Calculated properties

scalar-relativistic Hartree-Fock predicts that an isolated H⁰–Zn⁰ atom pair (head-on impact, CM-frame energies, lowest electronic state obtained) (remark: not checked against measurements) has a minimum approach distance at an energy of 1 eV of 1.188 Å, a minimum approach distance at an energy of 3 eV of 1.062 Å, a minimum approach distance at an energy of 10 eV of 0.858 Å, a minimum approach distance at an energy of 30 eV of 0.638 Å, a minimum approach distance at an energy of 100 eV of 0.4272 Å and a minimum approach distance at an energy of 300 eV of 0.2838 Å. rev-vdW-DF2//r²SCAN+rVV10 predicts that RuO4 adsorbed on a full inhibitor layer of 1,2,4-triazole (bound by triazole + NH2* → C2H2N3* + NH3; 3.4 per nm²) on amorphous Si3N4 with 4.3 NH2 and 4.3 NH per nm² (1.16 nm² cell) (remark: not checked against measurements; one patch of a glass that a learned potential made; the slab has a lower form) has a molecular adsorption energy (negative if bound) of -0.48 eV. LAK on r²SCAN geometries gives an In atom (neighbours O at 2.00, 2.06, 2.10, 2.18 and 2.33 Å; nearest metal In at 3.24 Å; 2.87 Å from the defect) at interstitial H (charge +1; as a hydroxyl; nearest metals In at 2.5 Å, In at 2.6 Å, In at 2.7 Å, In at 2.9 Å and In at 3.0 Å) in amorphous In-Zn oxide (In:Zn = 5:1) (remark: such values missed their lab check, which had only other elements; a learned potential made the glass) a ¹¹⁵In C_Q of -223 MHz and an EFG asymmetry parameter η of 0.88. r²SCAN+rVV10 predicts that tricarbonyl(trimethylenemethane)ruthenium adsorbed on a full inhibitor layer of trimethoxy(propyl)silane (bound by Si(nPr)(OMe)3 → SiC5H13O2* + CH2O* + ½ H2; 2.0 per nm²) on bare Mo(110) (1.54 nm² cell) has a nearest-neighbor distance from the molecule's C to inhibitor H of 2.64 Å, a vertical distance of the precursor's Ru above the undisturbed layer's highest heavy atom of 1.5 Å and an adsorbate net charge from Bader analysis of -0.01 e.